At the PBE level, AlLaGe (I41md, no. 109) shows a formation enthalpy of -0.72 eV/atom.